Task: estimate the r2SCAN result for the point defect Au_{Si} in alpha-quartz silicon dioxide (P3_221) (charge -1, atom: O with 1 Si at 1.60 Å and 1 Au at 1.95 Å, 1.9 Å from the defect).
Answer: O Bader charge q (ground state) -1.29 e and Bader charge difference Δq of O (defective minus pristine crystal) 0.33 e

Q: What does r2SCAN give for Si on Ga's site in InGaZnO4 (P2/m) (Ga and Zn ordered in rows, charge +1)?
A: The Bader charge of one O atom 1.6 Å from the defect center is -1.51 e, the ⟨q_Bader⟩ over 3 O atoms at 1.7 Å from the defect centre is -1.49 e, the Bader charge of one O atom 2.6 Å from the defect center is -1.29 e, the ⟨q_Bader⟩ over 2 Ga atoms at 3.3 Å from the defect centre is 1.93 e, the ⟨q_Bader⟩ over 4 Zn atoms at 3.3 Å from the defect centre is 1.34 e and the ⟨q_Bader⟩ over 3 In atoms at 3.5 Å from the defect centre is 1.95 e.

Q: What does r2SCAN give for the point defect Mg_{Hf} in monoclinic hafnium dioxide (charge -2)?
A: The Bader charge of one O atom 2.0 Å from the defect center is -1.32 e, the ⟨q_Bader⟩ over 2 O atoms at 2.1 Å from the defect centre is -1.31 e, the Bader charge of one O atom 2.2 Å from the defect center is -1.37 e, the ⟨q_Bader⟩ over 2 O atoms at 2.3 Å from the defect centre is -1.37 e, the Bader charge of one O atom 2.5 Å from the defect center is -1.35 e and the Bader charge of one Hf atom 3.2 Å from the defect center is 2.63 e.

Q: What does r2SCAN give for the (H_{i}–Li_{Zn}) defect complex in B4 zinc(II) oxide (charge 0)?
A: The ⟨q_Bader⟩ over 4 O atoms at 2.0 Å from the defect centre is -1.31 e, the ⟨q_Bader⟩ over 6 Zn atoms at 3.2 Å from the defect centre is 1.28 e, the Bader charge of one O atom 3.3 Å from the defect center is -1.30 e and the ⟨q_Bader⟩ over 3 Zn atoms at 3.4 Å from the defect centre is 1.26 e.

Task: estimate the r2SCAN result for the (H_{i}–Si_{Zr}) defect complex in m-zirconium oxide (charge +1).
Answer: Bader charge of one O atom 3.2 Å from the defect center -1.30 e, Bader charge of one Zr atom 3.3 Å from the defect center 2.65 e, Bader charge of one Zr atom 3.4 Å from the defect center 2.68 e, Bader charge of one Zr atom 3.5 Å from the defect center 2.67 e, Bader charge of one O atom 3.5 Å from the defect center -1.30 e and Bader charge of one Zr atom 3.6 Å from the defect center 2.67 e

Task: estimate the r2SCAN result for the (Ga_{Al}–C_{O}) defect complex in sapphire (aluminium oxide) (charge -2).
Answer: Bader charge of one O atom 2.7 Å from the defect center -1.69 e, Bader charge of one O atom 3.0 Å from the defect center -1.59 e, Bader charge of one O atom 3.1 Å from the defect center -1.66 e, Bader charge of one O atom 3.2 Å from the defect center -1.61 e, Bader charge of one Al atom 3.3 Å from the defect center 2.50 e and Bader charge of one O atom 3.6 Å from the defect center -1.59 e

Q: What does r2SCAN give for the (v_{Sn}–v_{O}) defect complex in alpha-stannous oxide (P4/nmm) (charge 0, atom: O with 3 Sn at 2.09 to 2.13 Å, 2.5 Å from the defect)?
A: The O Bader charge q (ground state) is -1.28 e and the Bader charge difference Δq of O (defective minus pristine crystal) is 0.04 e.

Q: What does r2SCAN give for Al on Zr's site next to F on O's site in HfZrO4 (Pc) (polar orthorhombic phase, Hf and Zr in alternate (001) planes, charge 0, on the O site with 2 Zr at 2.04 to 2.16 Å and 1 Hf at 2.13 Å)?
A: The Bader charge of one O atom 3.6 Å from the defect center is -1.35 e, the Bader charge of one O atom 3.7 Å from the defect center is -1.33 e, the Bader charge of one Hf atom 3.7 Å from the defect center is 2.65 e, the Bader charge of one Zr atom 3.9 Å from the defect center is 2.67 e and the Bader charge of one O atom 5.1 Å from the defect center is -1.33 e.

Q: What does r2SCAN on r2SCAN+rVV10 geometries give for an O atom (in OH; bonded to H, and to Si of the surface) of reacted SiMe3(OH) (split into C3H9Si (on Si) and OH (on Si)) on bare Si(100) slab with p(2×2) dimer buckling (coverage 0.85 per nm²) (remark: other products may be lower)?
A: The ground-state q_Bader(O) is -1.43 e, the Bader charge of O with the core hole (hole charge included) is -0.88 e and the adsorbate Bader electron gain in the core-hole state (overstates charge transfer) is 0.13.